First-principles data

According to transition-state theory on optB88-vdW//r²SCAN+rVV10 (no better than guessing on published processes), the initial uptake of MoCl5 after the inhibitor butanal (100 Pa; a layer with a one-molecule gap in each cell wherever it stays) on bare Ru(0001) surface relative to amorphous SiO₂ with 4.1 OH nm⁻² (precursor pressure of 10 Pa) (remark: r2SCAN+rVV10 missed its lab check on sticking probabilities; first steps on ideal surfaces, not a film's selectivity; one patch of a glass that a learned potential made; the slab has a lower form; this approach missed its lab check on selectivity; uptake on Ru(0001) may be too high; uptake on SiO2 may be too low) has a log10 of the Ru(0001)/SiO₂ uptake rate ratio at 250 °C of 0.0, a log10 of the Ru(0001)/SiO₂ uptake rate ratio at 400 °C of 0.4 and a log10 of the Ru(0001)/SiO₂ uptake rate ratio at 550 °C of 1.0.